Calculated properties

Sc3As2S (space group P-3m1, No. 164), (10-10) surface, 9.8 Å film
functional: r2SCAN+D3(BJ)
γ_surf: 2.22 J m⁻²

ordered ZnS0.4Te0.6 (space group I-4m2, No. 119), (100) surface, 6.2 Å film
functional: r2SCAN meta-GGA
remark: doubtful: the cells may differ in a second way, such as a distortion that only some of them made, so their differences needn't come from the stated change
γ_surf: 0.39 J m⁻²

Mg4SeTe3 (space group R3m), (11-20) surface, 6.7 Å film
functional: r2SCAN meta-GGA
γ_surf: 0.42 J m⁻²

Mg4AgIn5 (space group P4/mmm, No. 123), (110) surface, 9.1 Å film
functional: r2SCAN meta-GGA
γ_surf: 0.65 J m⁻²

Pd4Au3Sn (space group I4/mmm, No. 139), (100) surface, 4.2 Å film
functional: HSE06 hybrid DFT
remark: doubtful: it includes the strain energy of another functional's geometry
γ_surf: 1.15 J m⁻²

Hf5CN4 (space group C2/m, No. 12), (110) surface, 6.0 Å film
functional: r2SCAN+SOC
remark: doubtful: it includes the strain energy of another functional's geometry
γ_surf: 2.83 J m⁻²

ScMn2Al5 (space group I4/mmm), (100) surface, 5.9 Å film
functional: DFT (PBEsol)
γ_surf: 1.89 J m⁻²

Sc2Fe2CSn2 (space group C2/m, No. 12), (010) surface, 8.4 Å film
functional: DFT (PBEsol)
γ_surf: 1.67 J m⁻²

Co2Ni2InSb (space group P-6m2, No. 187), (11-20) surface, 6.4 Å film
functional: SevenNet-0 (machine-learned potential)
remark: not the ground state
γ_surf: 0.99 J m⁻²

Ag7Cu2 (space group R-3, No. 148), (0001) surface, 13.6 Å film
functional: HSE06 hybrid DFT
remark: doubtful: it includes the strain energy of another functional's geometry
γ_surf: 0.75 J m⁻²

Zr2TiAl (space group Fm-3m, No. 225), (110) surface, 4.8 Å film
functional: DFT (PBEsol)
γ_surf: 1.73 J m⁻²

K2AgVCl6 (space group P-3m1, No. 164), (10-10) surface, 17.8 Å film
functional: r2SCAN meta-GGA
remark: doubtful: the reference from which the result counts may be unsound
γ_surf: 0.00 J m⁻²